tetragonal Nb4CoP (P4/mcc, tetragonal) by r²SCAN -> magnetization M 0.00 Bohr magnetons per atom
tetragonal Sr2LaFe2O7 (I4/mmm, tetragonal) by r2SCAN+U (remark: the magnetic order is undecided) -> magnetization M 0.75 Bohr magnetons per atom
ScMo2O6 (P21/c) by r²SCAN -> magnetization M 0.06 Bohr magnetons per atom
hollandite-type MnO2 by r2SCAN+U -> magnetization M 0.00 Bohr magnetons per atom
orthorhombic V3AsN (Cmcm, orthorhombic) by r²SCAN -> magnetization M 0.00 Bohr magnetons per atom
rhombohedral Y2SnTe (R-3m, rhombohedral) by r²SCAN -> magnetization M 0.00 Bohr magnetons per atom
RbC6 (P63/mmc) by r²SCAN -> magnetization M 0.00 Bohr magnetons per atom
monoclinic CsBi5S8 (C2/m, monoclinic) by r2SCAN+rVV10 -> magnetization M 0.00 Bohr magnetons per atom